Computed values

vapor-phase CH₃OH addition to MoO₂I₂ producing MoO(CH₃O)(OH)I₂
functional: r2SCAN-D4//ωB97X-D3(BJ)
remark: not checked against measurements
298 K activation enthalpy for the singlet channel measured from the separated-reactant asymptote: 50.4 kJ mol⁻¹